AuIn4Ni(101) surface in No. 123, 14.6 Å film | HSE12 | vacuum work function 4.07 eV
NiPtSb4(110) surface in No. 10, 9.5 Å film | HSE06 hybrid DFT | vacuum work function 4.69 eV
TeZr2(100) surface in No. 12, 15.2 Å film | DFT (PBEsol) | vacuum work function 4.05 eV
Pd4PtTa2(100) surface in No. 12, 4.4 Å film | SOGGA | vacuum work function 4.51 eV
MnSbTe in No. 156, sheet, 3 layers | r2SCAN+rVV10 | vacuum work function 5.02 eV
Ta2W(001) surface in No. 139, 14.6 Å film | mBEEF | vacuum work function 3.99 eV
RhPt4Al5 in P4/m, (110) surface, 9.5 Å film | DFT (PBEsol) | vacuum work function 4.59 eV
Au3GaMg4(110) surface in No. 123, 11.6 Å film | PBEsol+D3(BJ) | vacuum work function 4.09 eV
NbW2(10-10) surface in No. 164, 15.6 Å film | r2SCAN+SOC | vacuum work function 4.23 eV
BaIrRhB2 in I-4m2, (100) surface, 5.8 Å film | r2SCAN meta-GGA | vacuum work function 3.79 eV
K2IrO4 in C2/m, (001) surface, 17.4 Å film | DFT (PBEsol) | vacuum work function 3.10 eV
RhTi3Zn2(110) surface in No. 99, 8.8 Å film | BLYP | vacuum work function 3.39 eV
BiN2SnTi4(11-20) surface in No. 187, 8.0 Å film | v2-sregTM | vacuum work function 3.85 eV
ordered TiIn0.8Ga0.2(101) surface in No. 123, 11.6 Å film | HSE06 hybrid DFT | vacuum work function 3.54 eV
Hf2S3(010) surface in No. 12, 10.6 Å film | HSE03 | vacuum work function 3.88 eV
GaPt2Zr2(100) surface in No. 15, 17.7 Å film | r2SCAN+SOC | vacuum work function 3.87 eV
BRh6Zn5(001) surface in No. 71, 12.2 Å film | r2SCAN meta-GGA | vacuum work function 4.67 eV
FeSb2 in Pnnm, (001) surface, 7.8 Å film | DFT-LDA (remark: doubtful) | vacuum work function 4.52 eV
IrPZr(100) surface in No. 62, 16.2 Å film | optB88-vdW | vacuum work function 4.33 eV
CaCo4Sn6(001) surface in No. 121, 4.6 Å film | DFT (PBEsol) | vacuum work function 4.61 eV
HfS8Ti2Zr, Sb-on-Ti substitution in a sheet, 1 in 6 | r2SCAN meta-GGA | vacuum work function 6.10 eV
FePt5Zn4 in P4/mmm, (110) surface, 6.0 Å film | HISS | vacuum work function 4.74 eV
CoPdTiZr(110) surface in No. 99, 8.3 Å film | DFT-LDA | vacuum work function 3.66 eV
full-Heusler GeRu2Ti(110) surface, 10.6 Å film | HSE06 hybrid DFT | vacuum work function 4.25 eV